DFT results

At the r²SCAN level, a carbon atom occupying an oxygen lattice site in monoclinic ZrO2 (space group P21/c) (O site with CN = 3, net defect charge -2 e) shows a distance from C to Zr (the nearest Zr) of 2.03 Å, a stretching force constant between C and Zr (the nearest Zr) of 13.9 eV/Å², a distance from C to Zr (the 2nd nearest Zr) of 2.04 Å, a stretching force constant between C and Zr (the 2nd nearest Zr) of 12.2 eV/Å², a distance from C to Zr (the 3rd nearest Zr) of 2.10 Å and a stretching force constant between C and Zr (the 3rd nearest Zr) of 8.4 eV/Å².